Simulation summary

gaseous YH2(NH2), name: amidodihydridoyttrium
functional: binary-encounter-Bethe (BEB) theory on Hartree-Fock orbitals with an ωB97M-V threshold
remark: not checked against measurements; Hartree-Fock's electronic state may differ from DFT's
total electron-impact ionization cross section Q$_{ion}$(10 eV): 0.210 Å²
total electron-impact ionization cross section Q$_{ion}$(12 eV): 1.16 Å²
total electron-impact ionization cross section Q$_{ion}$(15 eV): 2.66 Å²
total electron-impact ionization cross section Q$_{ion}$(20 eV): 4.70 Å²
total electron-impact ionization cross section Q$_{ion}$(30 eV): 6.91 Å²
total electron-impact ionization cross section Q$_{ion}$(50 eV): 8.36 Å²

gaseous PBr2, name: phosphorus dibromide
functional: ωB97M-V//ωB97X-D3(BJ)
proportion of P 3p character in the extra electron's orbital in the optimised anion structure: 82 %
proportion of Br 4p character in the extra electron's orbital in the optimised anion structure: 16 %
rms radius of the added electron's orbital at the anion equilibrium geometry: 1.8 angstrom

non-crystalline In–Ga–Zn oxide with [In]:[Ga]:[Zn] = 5:1:6, Zn atom (bonded to 4 O; 2.50 Å from the defect) at interstitial H (charge -1; as a hydroxyl; nearest metals Zn at 2.3 Å, Zn at 2.3 Å, Zn at 2.5 Å, In at 2.6 Å and Ga at 2.7 Å)
functional: r2SCAN
remark: such values missed their lab check; a learned potential made the glass; it may ionize in a larger cell; metals trap two of the electrons, and in HSE06 such forms are almost never as stable as charge +1; includes a lasting rearrangement of the glass
⁶⁷Zn NQCC (C_Q): -21.6 MHz
electric field gradient asymmetry parameter: 0.48

a-InGaZnO$_{4}$ (cooling rate 270 K/ps), H on metal at an O vacancy holding one H (charge +1)
functional: r2SCAN
remark: such values missed their lab check, which had only other elements; a learned potential made the glass; some sites include a lasting rearrangement of the glass
size of the quadrupole coupling C_Q of ²H (mean over the 5 sites where it's bonded to 1 In and 1 Ga): 0.062 MHz
size of the quadrupole coupling C_Q of ²H (mean over the 3 sites where it's bonded to 1 In and 1 Zn): 0.062 MHz

CCC(CH$_{3}$)CO* → CCC(CH$_{2}$)CO* + H* on Ru(10$\bar{1}$5)
functional: harmonic transition-state theory on optB88-vdW//rev-vdW-DF2
remark: the same calculation in rev-vdW-DF2 missed its lab check on barriers
log10 of the forward rate coefficient in s⁻¹ at 200 °C: 4.1
log10 of the forward rate coefficient in s⁻¹ at 300 °C: 5.6
log10 of the forward rate coefficient in s⁻¹ at 400 °C: 6.7
log₁₀(k_−1/s⁻¹), reverse step, per site with θ = 1 for each reacting adsorbate, T = 300 °C: 5.4

polar orthorhombic ZrO$_{2}$ (space group 29) with cation-site Mn at 9.38% and compensating O vacancies on 4.69% of the O sublattice, stress-free, one quasi-random Zr29Mn3O61 cell, uniform polarization reversal through the tetragonal structure
functional: PBEsol
remark: the same calculation in r2SCAN+rVV10 missed its lab check; a more distorted form of the stress-free polar phase is lower; probably an upper bound; an electronic state is unsure; the tetragonal structure is no minimum here, so the path may pass by others; real films switch at far lower fields
theoretical intrinsic coercivity from the steepest slope of the polarization-reversal path, forward: 4.9 MV/cm
backward-switching intrinsic E$_{c}$, from the steepest gradient of the energy–polarization path: 3.4 MV/cm

InP (space group F-43m) doped with 7.3×10²⁰ cm⁻³ Si occupying 3.7% of the In sublattice, periodic array of neutral dopants, at the undoped r2SCAN+rVV10 lattice, no spin-orbit coupling
functional: LAK on r2SCAN geometries
remark: not checked against measurements
energy shift on doping of the lowest component of the split conduction band minimum: -0.244 eV
spectral weight of the lowest level of the split conduction band edge: 73 %
energy of the second-lowest split conduction-band-edge level in the doped crystal relative to the undoped edge: 0.381 eV
spectral weight of the second-lowest sublevel of the split CBM: 25 %

tetragonal P42/nmc ZrO$_{2}$ with Ti substituting 12.5% of the cations, clamped to the polar phase's (001) plane at -2% biaxial strain, in its own lowest orientation, one quasi-random Zr28Ti4O64 cell
functional: r2SCAN+rVV10
effective coordination number (ECN) of Ti: 4.9
mean bond length at Ti sites: 1.913 angstrom
effective coordination number (ECN) of Zr: 6.7
mean bond length at Zr sites: 2.133 angstrom
effective coordination number (ECN) of O: 3.2
mean bond length at O sites: 2.099 angstrom